Computed values

At the MS-PBEl level, a neutral native Si interstitial in Pt$_7$ZnSi$_2$ in I4/mmm (30 atoms per supercell, pure elements as reference) (remark: doubtful: it includes the strain energy of another functional's geometry) shows an energy of formation of 0.18 eV.
At the DFT-HSE06 level, a neutral C interstitial in Mg2BiO4 in I41/amd (28-atom cell, from the pure elements) (remark: doubtful: it includes the strain energy of another functional's geometry) shows an energy of formation of -1.21 eV.
According to DFT-HSE06, a neutral native La interstitial in SrLaAg$_2$Ge$_2$ in P-3m1 (24 atoms per supercell, pure elements as reference) (remark: doubtful: it includes the strain energy of another functional's geometry) has an energy of formation of 0.93 eV.
According to TPSS, a neutral Ni vacancy defect (next to 3 Hf, 4 Si and 1 Ti) in HfTiNi$_2$Si$_2$ in R3m (24 atoms per supercell, pure elements as reference) (remark: doubtful: it includes the strain energy of another functional's geometry) has an energy of formation of 1.48 eV.
According to DFT-HSE06, a neutral Sn vacancy defect (site 1 of 2) in PbSnO$_3$ in C2/c (40 atoms per supercell, pure elements as reference) has an energy of formation of 6.39 eV.
According to DFT-HSE06, a neutral Cu vacancy defect in cubic spinel CuRh$_2$O$_4$ (28 atoms per supercell, pure elements as reference) (remark: doubtful: it includes the strain energy of another functional's geometry) has an energy of formation of 2.23 eV.
According to PET-OMat-S (machine-learned potential), a neutral Al antisite on the Cu site in LiCuAl$_2$Se$_4$ in I-4 (64 atoms per supercell, pure elements as reference) has an energy of formation of 0.91 eV.
According to DFT-HSE06, a neutral Co vacancy defect (site 2 of 3) in Ru$_2$RhCo$_3$Al$_6$ in Pm (36 atoms per supercell, pure elements as reference) (remark: doubtful: it includes the strain energy of another functional's geometry) has an energy of formation of 1.38 eV.
At the DFT-PBEsol level, a neutral Ni vacancy defect (next to 8 Al, 5 Ni and 1 Pt) in PtNi$_3$Al$_4$ in I4/mmm (32 atoms per supercell, pure elements as reference) shows an energy of formation of 1.12 eV.
According to optB88-vdW, a neutral Ge antisite on the Sn site (next to 3 Ge and 1 Sn) in SnSiGe$_2$ in Pm (32 atoms per supercell, pure elements as reference) (remark: doubtful: it includes the strain energy of another functional's geometry) has an energy of formation of -0.28 eV.
According to DFT-PBEsol, a neutral Al vacancy (site 1 of 3) in Ga2Al3P4As in Imm2 (30-atom cell, from the pure elements) has an energy of formation of 4.38 eV.
At the r2SCAN+D3(BJ) level, the neutral H interstitial in Ba$_2$Pt$_3$Zn$_6$ in P31m (33 atoms per supercell, pure elements as reference) shows an energy of formation of -0.35 eV.
At the DFT (LDA) level, a neutral O vacancy defect (2-fold site) in CsFeS$_2$O$_8$ in P-3 (36 atoms per supercell, pure elements as reference) (remark: not the ground state; doubtful: it includes the strain energy of another functional's geometry) shows an energy of formation of 3.07 eV.
At the DFT-r2SCAN level, a neutral native S interstitial in KVS$_2$O$_8$ in R-3 (36 atoms per supercell, pure elements as reference) shows an energy of formation of 3.45 eV.
At the DFT-r2SCAN level, a neutral As vacancy defect (next to 3 Ga and 1 In) in In$_3$Ga$_4$As$_2$Sb$_5$ in P1 (28 atoms per supercell, pure elements as reference) shows an energy of formation of 2.70 eV.
According to DFT-PBEsol, a neutral Ge vacancy (10-fold site) in LaNi6Ge4 in P-6m2 (33-atom cell, from the pure elements) has an energy of formation of 2.37 eV.
At the DFT-PBEsol level, a neutral Fe vacancy (site 1 of 3) in Fe7Co in I4/mmm (32-atom cell, Co-rich) shows an energy of formation of 2.07 eV.
According to OFR2, the neutral N interstitial in Nb$_2$MoRu in Fm-3m (32 atoms per supercell, pure elements as reference) (remark: doubtful: it includes the strain energy of another functional's geometry) has an energy of formation of -0.71 eV.
According to DFT (LDA), a neutral Ti vacancy defect (site 1 of 2) in ZrTi$_4$Se$_{10}$ in P-3m1 (45 atoms per supercell, pure elements as reference) (remark: doubtful: it includes the strain energy of another functional's geometry) has an energy of formation of 6.16 eV.
At the DFT-PBEsol level, a neutral Ru vacancy defect (next to 6 Ru and 8 Ti) in ScTi$_2$Ru$_3$ in P4/mmm (54 atoms per supercell, pure elements as reference) shows an energy of formation of 2.73 eV.
According to DFT-PBEsol, a neutral Sn vacancy (13-fold site) in AgSn5 in Fmmm (24-atom cell, Ag-rich) has an energy of formation of 0.65 eV.
At the DFT (LDA) level, a neutral Cu vacancy defect (site 1 of 2) in InCu$_3$O$_2$ in Ibam (36 atoms per supercell, pure elements as reference) (remark: doubtful: it includes the strain energy of another functional's geometry) shows an energy of formation of 0.08 eV.
According to DFT-PBEsol, a neutral Ru antisite on the W site (site 1 of 3) in W$_3$MoRu$_{12}$ in Pmm2 (32 atoms per supercell, pure elements as reference) has an energy of formation of 0.10 eV.
According to r2SCAN+rVV10, a neutral Al vacancy defect (next to 9 Al, 2 La and 1 Pd) in LaPdAl$_{11}$ in P-1 (26 atoms per supercell, pure elements as reference) has an energy of formation of 0.62 eV.